Calculated properties

Task: estimate the DFT (r2SCAN) result for PbZrBa2O6 in Fm-3m.
Answer: formation energy -2.81 eV per atom

Q: What does LAK give for Ni3Fe in Cmmm (remark: doubtful: it includes the strain energy of another functional's geometry)?
A: The formation energy is -0.01 eV per atom.

As measured, GeS (Pnma) has a formation enthalpy of -69 kJ/mol, or -0.358 eV/atom (298 K).
Task: estimate the MACE-MPA-0 (machine-learned potential) result for rock-salt germanium monosulfide in Fm-3m (remark: doubtful: it includes the strain energy of another functional's geometry).
Answer: formation energy -0.20 eV per atom

Task: estimate the DFT (PBEsol) result for CaTl2Sn in P4/mmm.
Answer: formation energy -0.35 eV per atom